Computed values

[r²SCAN+rVV10] freestanding AlN thin film with (10-10) orientation and 3 cation layers derived from the wurtzite structure (P63mc), no adsorbates (remark: not checked against measurements; it may have no barrier to the lower form; only metastable): avg. bond length of surface N (CN = 3) = 1.80 Å, Bader partial charge averaged over surface nitrogen atoms bridging 3 cations = -2.33 e, avg. bond length of surface N (CN = 4) = 1.88 Å, Bader partial charge averaged over surface nitrogen atoms bridging 4 cations = -2.43 e